Task: estimate the r2SCAN+D4 result for a nanosheet of CdCl₂ [R3̄m] (2L).
Answer: cleavage energy E_cl 0.2 J m-2

Q: What does DFT-PBEsol give for CaCoNiAs2 [I-4m2]?
A: The net magnetization is 0.2 μB/atom.

Task: estimate the rev-vdW-DF2 result for Si₃Ge [P3m1].
Answer: enthalpy of formation 0.0 eV atom⁻¹

Q: What does DFT-r2SCAN give for the neutral point defect Hf_{Ti} in HfTiMo₂Si₄ [Pm] (32 atoms per supercell) (remark: doubtful: the cells may differ in a second way, such as a distortion that only some of them made, so their differences needn't come from the stated change)?
A: The maximum displacement of a host atom from its unrelaxed position is 0.271 Å.

Task: estimate the r2SCAN+rVV10 result for Sn₂Ge₆TeSSe₆ [Cm].
Answer: directionally averaged hole effective mass (harmonic mean) 0.413 m₀

Q: What does DFT-PBE give for the neutral point defect V_{Al} in Ti₂MoAl [Fm3̄m] (32 atoms per supercell)?
A: The near-Fermi-level density of states (DOS, window half-width ≈ 0.4 eV) is 0.797 states/eV per atom.

Task: estimate the r2SCAN+rVV10 result for a nanosheet of AgP₂BiSe₆ [R3̄] (3L) (remark: doubtful).
Answer: electron affinity χ 4.1 eV

Task: estimate the DFT-PBE result for a film, in (112̄0) orientation, of GaAlN₂ (~8 Å thick, outermost Ga replaced by In).
Answer: calculated bandgap energy 1.2 eV

Task: estimate the MACE-MPA-0 (machine-learned potential) result for Fe₅CoNi₂ [Cmm2].
Answer: lowest zone-center optical phonon frequency (negative if imaginary) 36.88 cm^-1

Task: estimate the rSCAN result for a neutral La-on-Rb antisite in RbLaS2 [R-3m] (under -2% of biaxial strain in the (0001) plane, 28-atom cell) (remark: doubtful).
Answer: total spin moment m_s of the cell 0.253 μ_B and max. atomic spin moment m_s 0.046 μ_B

Q: What does DFT-r2SCAN give for Sr₂ZrTiO₆(100) surface [I4/m] (8.4 Å thin film)?
A: The mean NN distance is 2.046 Å, the slab thickness d between the centres of the outermost atoms is 7.678 Å and the shortest nearest-neighbor distance is 1.758 Å.

Q: What does DFT-PBEsol give for Ti3W [Fm-3m]?
A: The enthalpy of formation is 0.0 eV atom⁻¹.

Q: What does DFT-PBE give for TiTaAl₄(010) surface [Amm2] (7.9 Å thin film)?
A: The mean NN distance is 2.754 Å, the slab thickness d between the centres of the outermost atoms is 6.238 Å and the shortest nearest-neighbor distance is 2.693 Å.

Q: What does PBE+D3 give for rock-salt NaCl(110) surface (10.0 Å thin film)?
A: The calculated bandgap energy is 4.2 eV.
As measured, bulk NaCl (rock salt (B1), Fm-3m) has a band gap of 8.44 eV.

Task: estimate the PBE+D3 result for a neutral N vacancy in LiZnN [F-43m] (48-atom cell, from the pure elements) (remark: doubtful: it includes the strain energy of another functional's geometry).
Answer: defect formation energy 3.4 eV

Q: What does PW91 give for InGa₃N₄ [P4̄3m] (remark: doubtful: it includes the strain energy of another functional's geometry)?
A: The enthalpy of formation is -0.3 eV atom⁻¹.